First-principles data

Lu₃InN (space group No. 221) (lattice parameters set to Pr₃InN values) was studied in PBEsol, where its mean distance to the nearest neighbour equals 2.627 Å and its mean distance from the Lu site to its 2 nearest neighbours equals 2.426 Å.

MoW (space group No. 221) (lattice parameters set to NbW values) was studied in PBE, where its mean distance to the nearest neighbour equals 2.805 Å and its mean distance from the Mo site to its 8 nearest neighbours equals 2.805 Å.

Pb₂TiRuO₆ (space group No. 25) (under biaxial strain of +1.6% in the (001) plane, other dimensions fixed) was studied in PBE, where its mean distance to the nearest neighbour equals 2.070 Å, its shortest distance from Pb to its first shell of neighbours equals 2.549 Å and its longest distance from Pb to its first shell of neighbours equals 3.171 Å.

AuSn₂ (space group No. 225) (lattice parameters set to IrSn₂ values) was studied in PBE, where its mean distance to the nearest neighbour equals 2.786 Å and its mean distance from the Au site to its 8 nearest neighbours equals 2.786 Å.